{"compound": "RuSi", "space_group": "Pm-3m", "system": "under a constant hydrostatic tension of 2 GPa", "experiment": "RuSi (α, CsCl type, Pm-3m) at ambient pressure: a = 2.9 Å", "method": "RPBE", "lattice constant a [Å]": 2.957}
{"compound": "rutile TiO2 with 4 P for Ti and 1 Ti vacancy in 16 formula units", "system": "lowest arrangement found, stress-free, space group P1, the ideal rutile cell's axes a ≤ b", "method": "DFT (LDA)", "remark": "not checked against measurements; the rutile cell can't hold a distortion that may lower it", "lattice constant a [Å]": 4.642, "lattice parameter b [Å]": 4.867, "c lattice parameter [Å]": 2.859, "volume per formula unit [Å^3]": 32.12, "maximum deviation of the cell angles from 90° [degrees]": 5.4}
{"compound": "Ca+Nb co-substituted GaN in the zinc blende structure (cation site fractions: Ca 25%, Nb 12.5%)", "system": "fully relaxed, single Ga30Ca12Nb6N48 SQS", "method": "DFT (r2SCAN)", "remark": "not checked against measurements", "a [Å]": 4.725}
{"compound": "Be+Hf co-substituted AlN in the zinc blende structure (cation site fractions: Be 12.5%, Hf 12.5%)", "system": "fully relaxed, single Al36Be6Hf6N48 SQS", "method": "r2SCAN+rVV10", "remark": "not checked against measurements", "a [Å]": 4.397}
{"compound": "polar orthorhombic (Pca21) HfO2 with Lu on 6.25% of the cation sites and compensating vacancies on 1.56% of the O sites", "system": "(001) epitaxial film, +2% biaxial strain, alloy modeled by one Hf30Lu2O63 SQS", "method": "DFT-PBEsol", "remark": "not checked against measurements", "a [Å]": 5.340, "lattice constant b [Å]": 5.129, "c-axis lattice constant [Å]": 5.005}
{"compound": "layered hexagonal (held flat) AlN with Li on 4.17% of the cation sites and Ta on 4.17% of the cation sites", "system": "stress-free, one quasi-random Al44Li2Ta2N48 cell", "method": "DFT (r2SCAN)", "remark": "not checked against measurements", "a [Å]": 3.310, "c-axis lattice constant [Å]": 4.173}
{"compound": "zinc-blende-type GaN alloyed with Cr at a cation fraction of 25%", "system": "fully relaxed, single Ga36Cr12N48 SQS", "method": "r2SCAN+rVV10", "remark": "not checked against measurements", "a [Å]": 4.494}
{"compound": "hexagonal ZnO (layered, basal planes fixed flat) with 8.33% Na cation-site occupancy and a compensating O-site vacancy fraction of 4.17%", "system": "fully relaxed, single Zn44Na4O46 SQS", "method": "DFT (LDA)", "remark": "not checked against measurements", "a [Å]": 3.410, "c-axis lattice constant [Å]": 4.389}
{"compound": "perovskite-type SrHfO3 with 1 Zn on the Hf sublattice and 1 vacancy on the O sublattice per 8 formula units", "system": "stress-free P1 cell, most stable ordering found, pseudocubic frame with a ≤ b ≤ c", "method": "r2SCAN+rVV10", "remark": "not checked against measurements", "lattice constant a [Å]": 4.058, "lattice parameter b [Å]": 4.065, "c lattice parameter [Å]": 4.072, "volume per formula unit [Å^3]": 67.17, "average cation–anion–cation bond angle between linked octahedra [degrees]": 158.3, "maximum deviation of the cell angles from 90° [degrees]": 0.1}
{"compound": "layered hexagonal GaN alloyed with Mg and Sn (12.5% and 12.5% of the cation sublattice, respectively), flat layers imposed", "system": "fully relaxed, single Ga36Mg6Sn6N48 SQS", "method": "DFT (LDA)", "remark": "not checked against measurements", "a [Å]": 3.358, "c-axis lattice constant [Å]": 4.639}
{"compound": "layered hexagonal AlN alloyed with Ca and Si (16.7% and 16.7% of the cation sublattice, respectively), flat layers imposed", "system": "in-plane lattice fixed to that of wurtzite (0001) at -1% biaxial strain, one Al32Ca8Si8N48 special quasirandom structure", "method": "DFT-PBEsol", "remark": "not checked against measurements", "a [Å]": 3.156, "c-axis lattice constant [Å]": 4.898}
{"compound": "perovskite (SrHfO3)_8 containing 1 Hf-site Zn and 2 Sr-site La", "system": "stress-free P1 cell, most stable ordering found, pseudocubic frame with a ≤ b ≤ c", "method": "DFT-PBEsol", "remark": "not checked against measurements", "lattice constant a [Å]": 4.055, "lattice parameter b [Å]": 4.064, "c lattice parameter [Å]": 4.065, "volume per formula unit [Å^3]": 66.98, "average cation–anion–cation bond angle between linked octahedra [degrees]": 154.0, "maximum deviation of the cell angles from 90° [degrees]": 0.7}
{"compound": "Hf0.5Zr0.5O2 (orthorhombic, Pca21, polar) with 6.25% of the anions replaced by Se", "system": "fully relaxed, single Hf16Zr16O60Se4 SQS", "method": "DFT-PBEsol", "remark": "not checked against measurements", "a [Å]": 5.292, "lattice constant b [Å]": 5.161, "c-axis lattice constant [Å]": 5.098}
{"compound": "layered hexagonal GaN alloyed with Mg and Ge (12.5% and 12.5% of the cation sublattice, respectively), flat layers imposed", "system": "fully relaxed, single Ga36Mg6Ge6N48 SQS", "method": "DFT (r2SCAN)", "remark": "not checked against measurements", "a [Å]": 3.333, "c-axis lattice constant [Å]": 4.638}
{"compound": "wurtzite GaN with Zn on 25% of the cation sites and Ge on 25% of the cation sites", "system": "stress-free, one quasi-random Ga24Zn12Ge12N48 cell", "method": "DFT-PBEsol", "remark": "not checked against measurements", "a [Å]": 3.187, "c-axis lattice constant [Å]": 5.196}
{"compound": "B3-type Zn0.67Mg0.33O:Y with cation-site occupancies of 12.5% Y and 6.25% compensating vacancies", "system": "fully relaxed, single Zn23Mg16Y6O48 SQS", "method": "DFT-PBEsol", "remark": "not checked against measurements", "a [Å]": 4.593}
{"compound": "Mg+Sn co-substituted rocksalt AlN (cation-site fractions: 8.33% Mg, 8.33% Sn)", "system": "fully relaxed, single Al40Mg4Sn4N48 SQS", "method": "DFT (LDA)", "remark": "not checked against measurements", "a [Å]": 4.089}
{"compound": "polar orthorhombic (Pca21) HfO2 with Sr on 6.25% of the cation sites and Nb on 12.5% of the cation sites", "system": "fully relaxed, single Hf26Nb4Sr2O64 SQS", "method": "DFT-PBEsol", "remark": "not checked against measurements", "a [Å]": 5.244, "lattice constant b [Å]": 5.032, "c-axis lattice constant [Å]": 5.086}
{"compound": "polar orthorhombic (Pca21) Hf0.75Zr0.25O2 with Ca on 6.25% of the cation sites and compensating vacancies on 3.12% of the O sites", "system": "fully relaxed, single Hf23Zr7Ca2O62 SQS", "method": "DFT-PBEsol", "remark": "not checked against measurements", "a [Å]": 5.244, "lattice constant b [Å]": 5.029, "c-axis lattice constant [Å]": 5.089}
{"compound": "perovskite SrHfO3 with 6 Sn for Hf in 8 formula units", "system": "one quasi-random cell, stress-free, space group P-1, pseudocubic axes a ≤ b ≤ c", "method": "DFT-PBEsol", "remark": "not checked against measurements", "lattice constant a [Å]": 4.043, "lattice parameter b [Å]": 4.051, "c lattice parameter [Å]": 4.058, "volume per formula unit [Å^3]": 66.47, "average cation–anion–cation bond angle between linked octahedra [degrees]": 156.5, "maximum deviation of the cell angles from 90° [degrees]": 0.3}
{"compound": "layered hexagonal GaN alloyed with Li and Ti (4.17% and 8.33% of the cation sublattice, respectively), flat layers imposed", "system": "fully relaxed, single Ga42Ti4Li2N48 SQS", "method": "DFT (r2SCAN)", "remark": "not checked against measurements", "a [Å]": 3.322, "c-axis lattice constant [Å]": 4.669}
{"compound": "B+Lu co-substituted AlN in the zinc blende structure (cation site fractions: B 4.17%, Lu 4.17%)", "system": "fully relaxed, single Al44B2Lu2N48 SQS", "method": "r2SCAN+rVV10", "remark": "not checked against measurements", "a [Å]": 4.367}
{"compound": "zinc blende Al0.67Sc0.33N with Mg on 4.17% of the cation sites and Ti on 4.17% of the cation sites", "system": "stress-free, one quasi-random Al28Sc16Ti2Mg2N48 cell", "method": "DFT (LDA)", "remark": "not checked against measurements", "a [Å]": 4.516}
{"compound": "w-GaN:Fe with Fe at 16.7% of cation sites", "system": "fully relaxed, single Ga40Fe8N48 SQS", "method": "hybrid DFT (HSE06)", "remark": "not checked against measurements; an electronic state is unsure", "a [Å]": 3.196, "c-axis lattice constant [Å]": 5.183}
{"compound": "Sr/Sn co-substituted wurtzite AlN with cation-site fractions of 25% Sr and 25% Sn", "system": "fully relaxed, single Al24Sr12Sn12N48 SQS", "method": "DFT-PBEsol", "remark": "not checked against measurements", "a [Å]": 3.435, "c-axis lattice constant [Å]": 5.397}
{"compound": "silicon- and carbon-doped cubic rocksalt Al0.75Sc0.25N (2.08% of cation sites and 2.08% of anion sites, respectively)", "system": "fully relaxed, single Al35Sc12SiCN47 SQS", "method": "DFT (r2SCAN)", "remark": "not checked against measurements", "a [Å]": 4.177}
{"compound": "Y-doped wurtzite ZnO with Y on 12.5% of cation sites and charge-compensating vacancies on 6.25% of cation sites", "system": "fully relaxed, single Zn39Y6O48 SQS", "method": "hybrid DFT (HSE06)", "remark": "not checked against measurements", "a [Å]": 3.280, "c-axis lattice constant [Å]": 5.255}
{"compound": "layered hexagonal AlN alloyed with Mg and Ti (8.33% and 8.33% of the cation sublattice, respectively), flat layers imposed", "system": "in-plane lattice fixed to that of wurtzite (0001) at +1% biaxial strain, one Al40Mg4Ti4N48 special quasirandom structure", "method": "DFT (LDA)", "remark": "not checked against measurements", "a [Å]": 3.162, "c-axis lattice constant [Å]": 4.307}
{"compound": "Al0.75Sc0.25N in the flat-constrained layered hexagonal phase containing charge-compensating vacancies on 2.08% of cation sites and 2.08% of N sites", "system": "fully relaxed, single Al35Sc12N47 SQS", "method": "DFT (r2SCAN)", "a [Å]": 3.396, "c-axis lattice constant [Å]": 4.273}
{"compound": "wurtzite-type ZnO containing 8.33 at.% substitutional sulfur on an anion basis", "system": "Zn48O44S4 supercell, zero stress", "method": "hybrid DFT (HSE06)", "remark": "not checked against measurements", "a [Å]": 3.295, "c-axis lattice constant [Å]": 5.302}
{"compound": "AlN:Hf with compensating cation vacancies, layered hexagonal with the layers fixed flat, cation-site fractions 6.25% Hf and 2.08% vacant", "system": "in-plane lattice fixed to that of wurtzite (0001) at +3% biaxial strain, one Al44Hf3N48 special quasirandom structure", "method": "DFT (LDA)", "remark": "not checked against measurements", "a [Å]": 3.216, "c-axis lattice constant [Å]": 4.279}
{"compound": "rock salt AlN with Mg on 37.5% of the cation sites and Mo on 12.5% of the cation sites", "system": "stress-free, one quasi-random Al24Mg18Mo6N48 cell", "method": "DFT-PBEsol", "remark": "not checked against measurements", "a [Å]": 4.199}